{"formula": "trigonal In4Sb (indium antimonide)", "sg": "No. 164", "xc": "MACE-MPA-0 (machine-learned potential)", "average volume per atom [Å³ per atom]": 28}
{"formula": "tetragonal MgRu2CoC (magnesium ruthenium cobalt carbide)", "sg": "No. 123", "xc": "MACE-MPA-0 (machine-learned potential)", "average volume per atom [Å³ per atom]": 12}